HfZrO4 [Pc], Al(Hf)-V(O), polar orthorhombic phase, Hf and Zr in alternate (001) planes, charge 0, spin 1/2, on the O site with 2 Hf and 2 Zr at a mean 2.19 Å, about C1 symmetry, nucleus: Zr with 6 O at 2.03 to 2.26 Å, 3.52 Å from the atom with the most spin
functional: PBEsol on HSE06 geometries
remark: hardly checked against measurements for such a metal; much of the isotropic part may be the PAW potential's error; the isotropic part is numerically unsure by about 3 MHz; the orbital term is left out, and may be large; the isotropic part lacks core polarization
⁹¹Zr isotropic hyperfine coupling constant: -58.8 MHz

monoclinic ZrO2 [P21/c], Mg(Zr) center, charge -1, spin 1/2, about C1 symmetry, nucleus: Zr with 7 O at 2.05 to 2.25 Å, 2.25 Å from the atom with the most spin
functional: DD-PBE0 on HSE06 geometries
remark: this charge is never the stable one; the isotropic part is numerically unsure by about 3 MHz; the isotropic part lacks core polarization
⁹¹Zr isotropic hyperfine coupling constant: 9.25 MHz